At the DFT-HSE06 level, Mg on B's site next to a vacancy of N in h-BN (P63/mmc) (remark: shallow levels aren't counted) shows a highest thermodynamically stable charge state of 1 e and a lowest charge at which the defect is stable of -2 e.
According to r²SCAN with HSE06 band edges, a Mg_Lu center in LuY3O6 (C2, monoclinic) (4c site (0.25, 0.28, 0.22)) has an unpaired electron count at charge +1 of 0.00, an unpaired electron count at charge 0 of 1 and an unpaired electron count at charge -1 of 0.00.
At the r²SCAN+rVV10 with HSE06 band edges level, O on Sb's site in GaAlSb2 (P-4m2) (in the growth that favours it most) (remark: further charges may be stable) shows a midgap formation energy of 3.25 eV.
At the r²SCAN+rVV10 with HSE06 band edges level, a v_S center in Ge2SeS (P21/m, monoclinic) (in the growth regime where the defect forms most readily) shows an E_f(q = +2, EF = E_VBM) of 1.02 eV, an E_f(q = +1, EF = E_VBM) of 1.48 eV and an E_f(q = 0, EF = E_VBM) of 1.80 eV.